Computed values

PtRu6V5 [Immm] by r²SCAN => average V Bader charge 1.16 e, average Ru Bader charge -0.81 e, average Pt Bader charge -0.93 e